Calculated properties

At the r²SCAN level, tetragonal GaAl2As3 (#119) (+2% uniaxial strain along [001], other dimensions held) shows a computed direct band gap of 1.656 eV. According to GGA-PBEsol, monoclinic CdZn3Se2Te2 (#6) (-2.4% biaxial strain in the (010) plane) has a computed direct band gap of 0.562 eV. According to r²SCAN, tetragonal Ag2ZnBr4 (#82) (on the lattice of Ag2ZnCl4) has a computed direct band gap of 2.429 eV. At the HSE12 level, CsNbO3 (R3m) shows a computed direct band gap of 5.694 eV. According to HSE06, orthorhombic RbSc2Cl7 (#65) (+3% biaxial strain in the (001) plane) has a computed direct band gap of 3.857 eV. According to HSE06+D3, orthorhombic SO2 (#41) (at 1 GPa) has a computed direct band gap of 5.072 eV. According to PBE0, tetragonal ordered Sc0.875Ga0.125N (#123) (on the lattice of Sc7InN8) has a computed direct band gap of 1.772 eV. When unstrained Mg2SiO4 (forsterite, Pnma) is measured, the band gap is 8.8 eV. According to HSE06, trigonal Mg2SiO4 (#164) (+2.4% uniaxial strain along [1-100]) has a computed direct band gap of 6.589 eV.